Compound; Space group; Case; Method; Remark; Result
amorphous Al2O3 bearing 7.2 OH groups per square nanometer; -; "surface Al atom (bonded to 5 O, and to O of the adsorbate; 3.4 Å below the adsorbate-free surface's top heavy atom) beside reacted OH (turned into H2O (with H from the slab, on Al)), surface concentration Γ = 0.90 nm⁻²"; HSE06 ΔSCF on r²SCAN+rVV10 geometries; "its lab check passed, but had no case like this; one small patch, and a learned potential made the glass; the surface is metastable, as it has a lower form; its calibration, in a metal, may not carry over; other products may be lower"; core-level Al 2p3/2 binding energy (from the vacuum level of the adsorbate-free surface, calibrated to one measured line) 79.19 eV
Ge; -; B at a substitutional site neighboring S at a substitutional site (B_Ge–S_Ge), total magnetic moment 0 μB for q = +1 and 1 μB for q = 0; r²SCAN; such energies were too low in their lab check; "vertical emission energy if radiative (electron capture at charge +1) 0.24 eV; vertical photoionization energy (hole release from charge +1) 0.21 eV"
AlN; -; Hg-on-Al substitution (Hg_Al), charge 0, spin 1/2, about C3v symmetry, nucleus: N with 3 Al at 1.89 Å and 1 Hg at 2.27 Å, with the most spin; r²SCAN on HSE06 geometries; in a test radical the isotropic part was over 25% off the all-electron value; "isotropic ¹⁴N hyperfine coupling a 31.3 MHz; axial ¹⁴N hyperfine coupling b (A∥ = a + 2b) 24.9 MHz"
clean 2×1-reconstructed Si(001) surface; -; band of the scissor of PH2 bonded to Si (one mode per cell) at the reacting site after the step PH3(g) → PH2* + H* (at the two atoms of one dimer (bare Si and bare Si)), 2.4 nm² supercell; r²SCAN+rVV10; "not checked against measurements; the product may have lower forms"; infrared intensity (per cell, field normal to the surface) 2.1 km/mol
BCl3 on fluorinated m-ZrO2(001) (7.5 bridging F/nm²); -; non-dissociative adsorption, θ = 0.93 nm⁻²; ωB97M-V//r²SCAN+rVV10; "not checked against measurements; partly dissociated, with a bond stretched by over 18%"; adsorption energy (negative if bound) -1.46 eV
C11b MoSi2 (103)[010] symmetric tilt grain boundary containing interstitial B; -; one solute per 0.99 nm² of boundary area; r²SCAN; not checked against measurements; free-surface segregation energy from an interstitial site in bulk MoSi2 (negative if bound) (solute at its most stable site on either fracture surface) -2.20 eV
amorphous indium gallium zinc oxide with an atomic ratio of In:Ga:Zn = 1:3:6; -; In atom (bonded to 4 O at 2.02 to 2.09 Å), no defects, quench #7; LAK on r²SCAN geometries; "such values missed their lab check, which had only other elements; a learned potential made the glass"; quadrupole coupling C_Q of ¹¹⁵In -130 MHz
wurtzite GaN; P63mc; interstitial F next to interstitial F, charge -1, Cs symmetry, local vibrational mode: the 2nd highest of 4 found about its light atoms, shared by the defect's F and F, in a phonon gap; r²SCAN; its lab check passed, but had no case like this; harmonic wavenumber 471 cm-1
subsurface interstitial O under the TiN(100) surface; -; the most weakly bound atom of an adsorbed layer of 5.6 O atoms/nm² (4 per cell), with the others left on the surface, most stable site up to 2.15 Å deep; rev-vdW-DF2; a host atom moved far off its site; "vibrational frequency of O in the fixed host (lowest of three modes) 296 cm⁻¹; vibrational frequency of O in the fixed host (middle of three modes) 362 cm⁻¹; vibrational frequency of O in the fixed host (highest of three modes) 518 cm⁻¹"
the reaction N2O* → N2* + O* on Ir(111) precovered with 3.1 acac per nm²; -; 1.61 nm² cell, acac: acetylacetonate; harmonic transition-state theory on RPBE//rev-vdW-DF2; "the layer has a lower arrangement that the search missed; the search may have missed a lower arrangement of the layer"; log10 of the reaction probability per collision from the gas (300 °C, if the layer doesn't block it) -9.9
tetragonal rutile SnO2; -; Cr-on-Sn substitution (Cr_Sn), charge +2, spin 1, about C2v symmetry, nucleus: O with 1 Cr at 1.88 Å and 2 Sn at 2.13 to 2.16 Å, 1.88 Å from the atom with the most spin, mean of 4 alike; r²SCAN on HSE06 geometries; the sign means little, as η is near 1; quadrupole coupling eQVzz/h of ¹⁷O 3.68 MHz
the reaction Rh(EtCp)(chd)* → Rh(cyclo[C(CHCH3)CHCHCHCH])(chd)* + H* on Rh(111) precovered with 7.6 CO per nm²; -; 1.57 nm² cell, chd: 1,3-cyclohexadiene; harmonic transition-state theory on r²SCAN+rVV10//rev-vdW-DF2; "the same calculation in rev-vdW-DF2 missed its lab check on clean surfaces' barriers; the slab's lower magnetic state isn't used; may be too fast, as any rise to the separated fragments isn't counted"; "log10 of the forward rate constant in s⁻¹ (200 °C) 9.5; log10 of the forward rate constant in s⁻¹ (300 °C) 10.1; log10 of the forward rate constant in s⁻¹ (400 °C) 10.5"
Ta; P42/mnm; Zn migration by the interstitial mechanism; optB86b-vdW on r²SCAN geometries; "not checked against measurements; activation energies built on it missed their lab check"; "migration barrier (along [001]) 0.87 eV; migration barrier (in all three dimensions) 0.99 eV"
elementary step RuCl2(CO)3* + B* ⟶ RuCl(CO)3* + BCl* on B-precovered Ru(0001) at 23.9 B per nm²; -; 1.59 nm² surface supercell; r²SCAN+rVV10//rev-vdW-DF2; "the same calculation in rev-vdW-DF2 missed its lab check on clean surfaces' barriers; the barrier may be too high, as the path starts above the reactants' lowest state; the surface itself rearranges; the layer rearranges into a higher form than its reference, and a lower one may exist; the search may have missed a lower arrangement of the layer; the clean surface's cell may differ in width"; energy of the transition state less that on the clean surface, both relative to the gas 3.76 eV
short-circuited TiB2(0001)/ZrO2(001)/TiB2(0001) capacitor with a polar Pca2_1 film and Ti-terminated electrodes; -; 8 cation layers thick, AlB2-type TiB2 strained to match the film, single domain with abrupt interfaces, polarization relative to cubic fluorite, layers numbered along the polarization direction; r²SCAN+rVV10; "not checked against measurements; the film became distorted at an interface"; "mean cation Bader charge in cation plane 7 2.54 e; mean cation Bader charge in cation plane 8 1.99 e"
amorphous indium gallium zinc oxide with an atomic ratio of In:Ga:Zn = 3:2:1; -; "In atom (bonded to 6 O; 3.16 Å from the defect) at interstitial H (charge -1; as H on metal; nearest metals In at 1.8 Å, In at 2.2 Å, Zn at 2.8 Å, In at 3.2 Å and Ga at 3.4 Å)"; LAK on r²SCAN geometries; "such values missed their lab check, which had only other elements; a learned potential made the glass; usually not the lowest form at this charge"; quadrupole coupling C_Q of ¹¹⁵In 155 MHz